We ran DFT-PBE on the neutral V_{Ba} defect in B1 BaO (32-atom cell) and found that its net spin moment of the cell is 2 μB and its largest spin moment on one atom is 0.147 μB. We ran DFT-PBE on the Ti_{Ga} defect in Cs2LiGaH4F2 [C2/m, monoclinic] (1 in 4) and found that its net spin moment of the cell is 1 μB and its largest spin moment on one atom is 0.687 μB. We ran WC on the Sc_{Mo} defect in a sheet of WMoS3Se (25% Sc) (remark: doubtful: the moment doesn't fit the electron count, so bands are partly filled on this k-mesh) and found that its net spin moment of the cell is 0.545 μB and its largest spin moment on one atom is 0.074 μB. When the neutral Cu_{Ta} defect in sulvanite-type Cu3TaSe4 (32-atom cell) is calculated with DFT-PBE, the net spin moment of the cell is 2 μB and the largest spin moment on one atom is 0.233 μB. When Ga substituting for W in WMoS2Se2 [P-6m2] (1 in 4) is calculated with PBE+D3(BJ) (remark: doubtful), the net spin moment of the cell is 0.345 μB and the largest spin moment on one atom is 0.022 μB. When the P_{S} defect in Zn3SSe2 [P3m1, trigonal] (1 in 4) is calculated with DFT-PBEsol (remark: doubtful), the net spin moment of the cell is 0.432 μB and the largest spin moment on one atom is 0.065 μB. When the Sn_{In} defect (site 3 of 4) in In2AlP2Sb [P3m1, trigonal] (1 in 12) is calculated with PBE+D3(BJ) (remark: doubtful), the net spin moment of the cell is 0.075 μB and the largest spin moment on one atom is 0.009 μB. When the F_{O} defect (site 1 of 2) in NaO [P31m, trigonal] (1 in 18) is calculated with DFT-PBEsol, the net spin moment of the cell is 0.951 μB and the largest spin moment on one atom is 0.209 μB. We ran DFT-PBEsol on a neutral Hf vacancy in HfZrO4 [P-4m2] (24-atom cell) and found that its net spin moment of the cell is 4 μB and its largest spin moment on one atom is 0.554 μB. We ran DFT-PBEsol on the neutral Al_{Cu} defect in CuInAlO4 [R3m, rhombohedral] (28-atom cell) and found that its net spin moment of the cell is 2 μB and its largest spin moment on one atom is 0.463 μB. We ran revTPSS on the Ca_{Na} defect in elpasolite Cs2NaLaCl6 (1 in 4) (remark: doubtful: the moment doesn't fit the electron count, so bands are partly filled on this k-mesh) and found that its net spin moment of the cell is 0.502 μB and its largest spin moment on one atom is 0.066 μB. We ran DFT-PBE on the neutral V_{C} defect (next to 3 Si and 1 Ti) in TiSiC2 [P6_3mc, hexagonal] (32-atom cell) (remark: doubtful: the moment doesn't fit the electron count, so bands are partly filled on this k-mesh) and found that its net spin moment of the cell is 0.625 μB and its largest spin moment on one atom is 0.088 μB.